Simulation summary

crystal & symmetry & system & method & remark & result \\
\hline
Ga$_{2}$AlP$_{3}$ & No. 119 & +2% biaxial strain in the (001) plane & GGA-PBEsol & - & elastic strain energy 6.512 meV atom⁻¹; average in-plane normal stress (+ tensile, − compressive) 2.542 GPa \\
BiIn$_{2}$SbTe$_{6}$ & No. 6 & -1.5% biaxial strain in the (001) plane & r²SCAN+D3(BJ) & - & elastic strain energy 3.549 meV atom⁻¹; average in-plane normal stress (+ tensile, − compressive) -1.182 GPa \\
CrSi$_{2}$ & No. 70 & +3% biaxial strain in the (001) plane, other dimensions held & r²SCAN & - & elastic strain energy 28.41 meV atom⁻¹; average in-plane normal stress (+ tensile, − compressive) 12.03 GPa \\
Cd$_{3}$Zn$_{3}$S$_{2}$Te$_{4}$ & No. 8 & +1% biaxial strain in the (001) plane & GGA-PBEsol & - & elastic strain energy 1.554 meV atom⁻¹; average in-plane normal stress (+ tensile, − compressive) 0.888 GPa \\
Ta$_{4}$Nb$_{4}$MnFe & No. 65 & +2.4% uniaxial strain along [010] & GGA-PBEsol & doubtful & elastic strain energy 7.444 meV atom⁻¹ \\
monoclinic CaGe$_{2}$O$_{5}$ & - & -1% uniaxial strain along [010] & PET-OMat-S (machine-learned potential) & - & elastic strain energy 0.851 meV atom⁻¹; stress along the uniaxial loading direction (positive for tension) -2.307 GPa \\
Ge$_{3}$N$_{4}$ & No. 159 & +3.6% biaxial strain in the (11-20) plane, other dimensions held & DFT-LDA & - & elastic strain energy 40.19 meV atom⁻¹; average in-plane normal stress (+ tensile, − compressive) 13.95 GPa \\
CsK2Rb2F5 & C2/m & -3% uniaxial strain along [001], other dimensions held & r²SCAN & - & elastic strain energy 2.667 meV atom⁻¹; stress along the uniaxial loading direction (positive for tension) -1.317 GPa \\